Relaxed structures from a DFT study of the etch step NF3(g) → 3 F (each on 3 Nb) + N (on 3 Nb) (NF3 breaking its N-F bond) on bare Nb(110)

They can include metastable forms and reference structures, such as a clean host or a free molecule. Learned potentials proposed many of the starting structures, and made any amorphous part.

A slab (F3NNb64), relaxed in r2SCAN+rVV10 with the first 32 atoms held:
68
Lattice="11.4108 0 0 -3.8036 10.7582 0 0 0 25" pbc="T T F"
Nb 0.951 1.345 6
Nb 3.804 1.345 6
Nb 6.656 1.345 6
Nb 9.509 1.345 6
Nb 0 4.034 6
Nb 2.853 4.034 6
Nb 5.705 4.034 6
Nb 8.558 4.034 6
Nb -0.951 6.724 6
Nb 1.902 6.724 6
Nb 4.755 6.724 6
Nb 7.607 6.724 6
Nb -1.902 9.413 6
Nb 0.951 9.413 6
Nb 3.804 9.413 6
Nb 6.656 9.413 6
Nb 0 0 8.329
Nb 2.853 0 8.329
Nb 5.705 0 8.329
Nb 8.558 0 8.329
Nb -0.951 2.69 8.329
Nb 1.902 2.69 8.329
Nb 4.755 2.69 8.329
Nb 7.607 2.69 8.329
Nb -1.902 5.379 8.329
Nb 0.951 5.379 8.329
Nb 3.804 5.379 8.329
Nb 6.656 5.379 8.329
Nb -2.853 8.069 8.329
Nb 0 8.069 8.329
Nb 2.853 8.069 8.329
Nb 5.705 8.069 8.329
Nb 6.665 1.339 10.636
Nb 0.932 1.367 10.637
Nb 9.493 1.356 10.62
Nb 8.566 4.028 10.636
Nb 6.629 9.424 10.636
Nb 3.815 1.334 10.658
Nb 0.011 4.039 10.662
Nb 2.882 4.011 10.684
Nb 5.738 4.011 10.655
Nb -0.959 6.737 10.7
Nb 1.922 6.71 10.698
Nb 4.786 6.704 10.684
Nb 7.621 6.717 10.658
Nb -1.933 9.436 10.666
Nb 0.936 9.417 10.7
Nb 3.803 9.401 10.662
Nb 2.727 0.088 12.89
Nb 11.318 0.067 12.887
Nb 4.857 2.571 12.929
Nb -0.953 2.708 12.863
Nb 1.928 2.658 12.882
Nb 7.647 2.661 12.885
Nb 6.801 5.322 12.929
Nb 5.745 8.055 12.882
Nb 8.434 8.159 12.89
Nb 4.737 10.753 12.864
Nb 3.988 5.249 12.972
Nb -1.907 5.411 12.963
Nb 1.023 5.352 12.984
Nb 2.903 8.01 12.984
Nb -0.174 8.192 12.969
Nb 1.87 10.753 12.964
N 2.517 6.289 14.013
F -0.421 6.396 14.307
F 1.437 9.023 14.307
F 2.439 6.343 15.543
